r2SCAN with HSE06 band edges run on Sr3GeO5 (#130), F on the O site (FO), 4c position, (x, y, z) = (0.25, 0.25, 0.29), growth chemical potentials minimizing the defect's E_form finished: formation energy with Fermi level in mid gap = -0.58 eV
DFT-HSE06 run on 9R-BaMnO3 (R-3m), (10-14) surface, ending in half a plane of O over Mn, from the bulk band edges finished: electron affinity = 3.31 eV
DFT-r2SCAN run on ThTi2O6 (C2/c), (111) surface, ending in O over O and TiO2 finished: filled surface states above valence top = 0.16 eV, tensile surface stress averaged over directions = 1.1 N/m
PBE0 run on ZnGaInO4 (#10), defect pair of Li on the Zn site and interstitial F (Li_Zn–F_i), ordered arrangement of the alloy atoms (remark: Li_Zn–F_i can rearrange into a lower defect; F_i can rearrange into a lower defect) finished: binding energy (positive if they attract) (Li_Zn(-1) + F_i(0) → Li_Zn–F_i(-1)) = 0.29 eV, binding energy (positive if they attract) (Li_Zn(-1) + F_i(-1) → Li_Zn–F_i(-2)) = -0.29 eV
r2SCAN with HSE06 band edges run on Sr6TiO8 (Fm-3m), interstitial Ti (remark: further charges may be stable) finished: transition level above valence band (+4/+3) = 2.38 eV, transition level below conduction band (+4/+3) = 2.37 eV, transition level above valence band (+3/+2) = 3.66 eV, transition level below conduction band (+3/+2) = 1.09 eV
r2SCAN+U run on V2GaO6 (#8) finished: volume = 12.4 Å³/atom
r2SCAN with HSE06 band edges run on NaKS (#62), Na on the K site (NaK), growth conditions most conducive to defect formation finished: formation energy with Fermi level in mid gap = 0.20 eV
DFT-r2SCAN run on RuV3Zr2 (0001) (#194), terminated by Zr over 3 V finished: work function = 2.97 eV
DFT-r2SCAN run on K2NiF4-type MgRb2F4 (100), terminated by MgRb2F4 over MgRb2F4 finished: filled surface states above valence top = 0.64 eV, tensile surface stress averaged over directions = 0.8 N/m
DFT-HSE06 run on Al8Sr14Ge3 (0001) (#148), terminated by half a layer of Sr over Al, from the bulk band edges finished: ionization energy = 2.75 eV
r2SCAN with HSE06 band edges run on PrNaO2 (#141), O self-interstitial (O_i) finished: zero phonon line (hole capture at charge -2) = 2.38 eV, relaxation energy (hole capture at charge -2) = 1.34 eV, emission peak if radiative (hole capture at charge -2) = 1.04 eV, emission width at 300 K (hole capture at charge -2) = 0.65 eV
DFT-r2SCAN run on HfCrAgS4 (101) (#74), terminated by half a layer of Cr over Ag finished: surface energy = 0.70 J/m2
DFT-r2SCAN run on Sn2Cu4Sr (110) (#140), terminated by Sn over 2 Cu finished: work function = 4.46 eV
r2SCAN+rVV10 run on ordered Hg0.5Cd0.5Te (#8) finished: nearest neighbours (Cd–Te) = 2.82 Å, nearest neighbours (Hg–Te) = 2.83 Å
DFT-r2SCAN run on Zn2Ca (011) (#74), terminated by Ca over Zn finished: surface energy = 0.70 J/m2
r2SCAN+U run on Fe-langasite NbFe3Ba3Si2O14, neutral Ba vacancy (VBa), μ_Ba at the Ba-rich limit finished: formation energy = 10.15 eV
r2SCAN with HSE06 band edges run on SnCu4P10 (#160), O on the P site (OP), Wyckoff 9b, (x, y, z) = (0.16, 0.84, 0.83) (remark: further charges may be stable) finished: zero phonon line (hole capture at charge -1) = 0.86 eV, relaxation energy (hole capture at charge -1) = 0.22 eV, mean phonon energy (hole capture at charge -1) = 25 meV, lower bound on the Huang Rhys factor (hole capture at charge -1) = 8.6, classical barrier to nonradiative capture (hole capture at charge -1) = 0.47 eV, emission peak if radiative (hole capture at charge -1) = 0.64 eV
DFT-HSE06 run on stannite InZn2CuS4 (110), terminated by S over 2 Zn, from the bulk band edges finished: electron affinity = 4.19 eV
DFT-HSE06 run on wurtzite GaN (P63mc), vacancy of Ga next to interstitial F (remark: v_Ga–F_i(0) can rearrange into a lower defect; v_Ga–F_i can rearrange into a lower defect; F_i can rearrange into a lower defect) finished: binding energy (positive if they attract) (between neutral defects) = 2.98 eV
DFT-HSE06 run on Sr3SiO (#62), interstitial H (H_i) finished: transition level above valence band (+1/-1) = 0.57 eV, transition level below conduction band (+1/-1) = 0.13 eV
DFT-r2SCAN run on CuY2KS4 (001) (#63), terminated by KCuS over S, from the bulk band edges finished: ionization energy = 4.36 eV
r2SCAN+rVV10 with HSE06 band edges run on In2SrS4 (#70), S vacancy (VS), 32h site at (0.0, 0.09, 0.5), under the most favorable growth conditions for the defect (remark: further charges may be stable) finished: formation energy with Fermi level in mid gap = 1.34 eV
r2SCAN+rVV10 with HSE06 band edges run on beta-GaSe (#194), Cl on the Se site (ClSe) finished: zero phonon line (hole capture at charge -1) = 1.07 eV, relaxation energy (hole capture at charge -1) = 0.65 eV, mean phonon energy (hole capture at charge -1) = 15 meV, lower bound on the Huang Rhys factor (hole capture at charge -1) = 44.4, classical barrier to nonradiative capture (hole capture at charge -1) = 0.07 eV
r2SCAN with HSE06 band edges run on AlN, interstitial W (W_i) (remark: further charges may be stable) finished: transition level above valence band (+4/+3) = 1.19 eV, transition level below conduction band (+4/+3) = 4.41 eV, transition level above valence band (+3/+2) = 2.21 eV, transition level below conduction band (+3/+2) = 3.39 eV, transition level above valence band (+2/+1) = 3.02 eV, transition level below conduction band (+2/+1) = 2.58 eV